Q: What does r²SCAN+U give for PuTa2O7 (space group C2/m, #12)?
A: The net spin moment is 0.40 μB per atom.

Task: estimate the r²SCAN result for EuAu2GaAl (space group P4/nmm, #129).
Answer: net spin moment 0.00 μB per atom

Q: What does r²SCAN give for NiIr (space group P-6m2, #187)?
A: The net spin moment is 0.80 μB per atom.

Q: What does r²SCAN+rVV10 give for RbUS3 (space group Pm-3m, #221)?
A: The net spin moment is 0.00 μB per atom.

Q: What does r²SCAN give for Ti4Ni3Zn (space group R-3m, #166)?
A: The net spin moment is 0.00 μB per atom.

Task: estimate the r²SCAN+U result for Na3LiNiTeO6 (space group C2).
Answer: net spin moment 0.00 μB per atom

Task: estimate the r²SCAN result for Mn6Ge2N (space group P-4m2, #115).
Answer: net spin moment 0.00 μB per atom

Q: What does r²SCAN give for Zr2TiNi4Sb4 (space group Pm, #6)?
A: The net spin moment is 0.00 μB per atom.

Task: estimate the r²SCAN+U result for CsK2PuCl6 (space group R3, #146).
Answer: net spin moment 0.50 μB per atom

Q: What does r²SCAN give for Mn3Pt4Al (space group I4/mmm, #139)?
A: The net spin moment is 0.00 μB per atom.

Task: estimate the r²SCAN+U result for Ti2Sn(PO4)3 (space group R-3c).
Answer: net spin moment 0.06 μB per atom

Q: What does r²SCAN give for V2Ni3Ru (space group Cmmm, #65)?
A: The net spin moment is 0.00 μB per atom.